DFT results

Cu2O (Pn-3m), Cd substituting for Cu, 1 in 16
functional: r2SCAN meta-GGA
remark: doubtful: it includes the strain energy of another functional's geometry
energy of substitution: 0.53 eV

Al2In2N3P (Cm), C atom occupying a N lattice site (next to 2 Al), on 1 of 12 sublattice sites
functional: r2SCAN meta-GGA
remark: doubtful
energy of substitution: 2.74 eV

B2NP (Cm), C atom occupying a N lattice site (site 2 of 3), on 1 of 6 sublattice sites
functional: revPBE+D3(BJ)
remark: doubtful: it includes the strain energy of another functional's geometry
energy of substitution: 1.17 eV

ZrHfCa2S6 (R3), Se atom occupying a S lattice site (site 2 of 2), on 1 of 18 sublattice sites
functional: GGA-PBE
energy of substitution: 0.30 eV

TiThB4 (Cmmm), Hf atom occupying a Th lattice site, on 1 of 4 sublattice sites
functional: r2SCAN+SOC
remark: doubtful: it includes the strain energy of another functional's geometry
energy of substitution: 0.33 eV

Sc3In2N5 (C2/m), Pb substituting for In, 1 in 6
functional: PET-OMat-S (machine-learned potential)
energy of substitution: 2.18 eV

Ti2C (C2/m), B atom occupying a C lattice site, on 1 of 12 sublattice sites
functional: revPBE
remark: doubtful: it includes the strain energy of another functional's geometry
energy of substitution: 1.14 eV

Ge2Si4C (Cm), Co atom occupying a Si lattice site (site 1 of 8), on 1 of 16 sublattice sites
functional: r2SCAN meta-GGA
energy of substitution: 1.15 eV

NiCo2Si6 (P-3m1), In atom occupying a Si lattice site (next to 1 Co and 3 Ni), on 1 of 24 sublattice sites
functional: GGA-PBEsol
energy of substitution: 1.63 eV

AlBaSi (P-6m2), Sr atom occupying a Ba lattice site, on 1 of 8 sublattice sites
functional: optB88-vdW
remark: doubtful: it includes the strain energy of another functional's geometry
energy of substitution: 0.07 eV

ordered Hf0.2Zr0.8N (C2/m), O atom occupying a N lattice site (site 2 of 3), on 1 of 15 sublattice sites
functional: MS2
remark: doubtful: it includes the strain energy of another functional's geometry
energy of substitution: -1.52 eV

NiIn2 (I4/mcm), Pt substituting for Ni, 1 in 8
functional: TPSS
remark: doubtful: it includes the strain energy of another functional's geometry
energy of substitution: -0.78 eV

Sn3SSe5, Bi atom occupying a Se lattice site (site 4 of 5) in a sheet, on 1 of 15 sublattice sites
functional: GGA-PBEsol
energy of substitution: 1.71 eV

W3MoO12 (P4), Nb substituting for W (site 1 of 3), 1 in 6
functional: r2SCAN meta-GGA
energy of substitution: 0.45 eV

GaP (P3m1), Pb atom occupying a Ga lattice site, on 1 of 18 sublattice sites
functional: r2SCAN meta-GGA
energy of substitution: 2.45 eV

Nb2TaN3 (Cm), Hf atom occupying a Nb lattice site (site 1 of 4), on 1 of 12 sublattice sites
functional: r2SCAN meta-GGA
energy of substitution: -0.25 eV

t-Te, Bi on a lattice site, on 1 of 27 sublattice sites
functional: DFT-LDA
remark: doubtful: it includes the strain energy of another functional's geometry
energy of substitution: -0.28 eV

GaAlN2 (P3m1), Mn substituting for Al (site 2 of 3), 1 in 12
functional: vdW-DF-C09
remark: doubtful: it includes the strain energy of another functional's geometry
energy of substitution: 3.70 eV

AlInZnO4 (Imma), Ni atom occupying an In lattice site, on 1 of 4 sublattice sites
functional: GGA-PBEsol
remark: doubtful: the cell isn't fully relaxed
energy of substitution: 1.68 eV

K2As2SnS6 (P-3), Si atom occupying an As lattice site, on 1 of 6 sublattice sites
functional: PW91
remark: doubtful: it includes the strain energy of another functional's geometry
energy of substitution: 0.11 eV

InTe (I4/mcm), Br substituting for Te, 1 in 16
functional: optB88-vdW
remark: doubtful: it includes the strain energy of another functional's geometry
energy of substitution: -0.41 eV

Zr2Hf2C3N (R-3m), Mo atom occupying a Hf lattice site, on 1 of 8 sublattice sites
functional: SevenNet-0 (machine-learned potential)
energy of substitution: 2.94 eV

CoCuSi4 (R-3m), Fe substituting for Co, 1 in 4
functional: GGA-PBEsol
energy of substitution: 0.07 eV

Ca2AsCl (P3m1), Se atom occupying a Cl lattice site, on 1 of 9 sublattice sites
functional: GGA-PBE
remark: doubtful: it includes the strain energy of another functional's geometry
energy of substitution: 1.69 eV

W2Ti (P-3m1), Nb atom occupying a Ti lattice site, on 1 of 9 sublattice sites
functional: PET-OMAD-S (machine-learned potential)
energy of substitution: 0.18 eV

LiCl (R-3m), Pb substituting for Li, under +1% of biaxial strain in the (111) plane, 1 in 16
functional: GGA-PBEsol
energy of substitution: 5.18 eV

Ge2SiN4 (Cc), Ga atom occupying a Ge lattice site (site 1 of 2), on 1 of 8 sublattice sites
functional: GGA-PBE
energy of substitution: 0.54 eV

NiPdSi (Cm), Cu atom occupying a Si lattice site (next to 4 Ni and 5 Pd), on 1 of 9 sublattice sites
functional: PET-MAD-S 1.6 (machine-learned potential)
energy of substitution: 1.93 eV

ordered In0.75Al0.25N (Cm), O atom occupying a N lattice site (site 3 of 4), on 1 of 16 sublattice sites
functional: MACE-MPA-0 (machine-learned potential)
energy of substitution: -2.73 eV

Zn2CdMgO4 (Amm2), Ag atom occupying a Cd lattice site, on 1 of 4 sublattice sites
functional: GGA-PBEsol
energy of substitution: 2.52 eV

Mg3Ca (Fm-3m), Cd atom occupying a Mg lattice site (next to 8 Mg), on 1 of 24 sublattice sites
functional: GGA-PBEsol
energy of substitution: -0.28 eV

VSiC2 (P3m1), Ga atom occupying a Si lattice site, on 1 of 9 sublattice sites
functional: DFT-LDA
remark: doubtful: it includes the strain energy of another functional's geometry
energy of substitution: 1.30 eV